Simulation summary

- VZn [No. 123], (110)-oriented surface: DFT-r2SCAN work function 3.68 eV
- BaNiO3-type BaTiS₃, (101̄0)-oriented surface: r2SCAN+rVV10 work function 4.40 eV
- PdAsS [No. 198], (100)-oriented surface: DFT-r2SCAN work function 5.11 eV
- TmHgO [No. 129], (101)-oriented surface: DFT-r2SCAN work function 3.50 eV